Q: What does DFT-r2SCAN give for CoSnSi2 [P-3m1, trigonal]?
A: The crystal density is 6.01 g cm⁻³, the energy relative to competing phases is 271 meV/atom, the cohesive energy is 4.36 eV atom⁻¹ and the N(EF) is 0.42 per eV per atom.